Compound & Space group & Case & Method & Surface formation energy [J/m2] \\
\hline
Zr6CN2 & P-31m & (10-10) surface, 14.7 Å film & DFT-r2SCAN & 2.0 \\